Computed values

1. uncovered (111) face of iridium, surface Ir atom (bonded to 9 Ir, and to Co of the adsorbate; level with the adsorbate-free surface's top heavy atom) beside reacted Co(CO)3(NO) (split into C2CoNO3 (on Ir) and CO (on Ir)), adsorbate coverage of 0.98 per nm²: r2SCAN on r2SCAN+rVV10 geometries (remark: other products may be lower) ground-state partial charge on Ir from Bader analysis -0.15 e, QTAIM charge of Ir in the presence of the core hole, including the hole's charge -0.30 e
2. Ir atom dissolved interstitially in amorphous GeS2, charge state +3, averaged over the lowest-energy site in each cell: r2SCAN (remark: a learned potential made the glass; charge or spin leaves the guest in some cells; the guest binds to a flaw of the glass in some cells) Bader partial charge of iridium 0.24 e, M_tot 0.0 μB